crystal	symmetry	case	functional	result
ordered Ba0.5Sr0.5Mg2	Imm2	on the lattice of BaSrAl4	DFT-PBEsol	density of states within about 0.2 eV of the Fermi level 0.770 states/eV per atom; Drude plasma energy (mean over directions) 3.276 eV; resistivity times mean free path, ρλ (mean over directions) 19.52 10⁻¹⁶ Ω m²
BaSbSi	P-6m2	-	rev-vdW-DF2	bulk modulus 36 GPa
SiSeS	P2/m	-	HSE06+D3	volume 20.0 Å³/atom
Mg2Si2PSbAs2	C2	+3% biaxial strain in the (001) plane, other dimensions held	DFT (LDA)	energy relative to the unstrained cell 18.22 meV/atom; mean in-plane stress, positive in tension 3.834 GPa
InGaSTe	Pm	+2% biaxial strain in the (001) plane	DFT-PBEsol	energy relative to the unstrained cell 2.739 meV/atom; mean in-plane stress, positive in tension 0.814 GPa
BaPdLiGa	R3m	-	PET-OMat-S (machine-learned potential)	shear modulus (Hill average) 9.17 GPa; Young's modulus (Hill average) 25.37 GPa; elastic constant C11 67.98 GPa; elastic constant C12 42.39 GPa; elastic constant C13 19.89 GPa; elastic constant C33 44.55 GPa
stannite-type copper cadmium tin selenide	-	-3.6% biaxial strain in the (100) plane	DFT-PBEsol	lowest optical phonon at the zone centre (negative if imaginary) 33.59 cm⁻¹
MgMo2Si2	P4/mbm	-	BLYP	density of states within about 0.2 eV of the Fermi level 0.219 states/eV per atom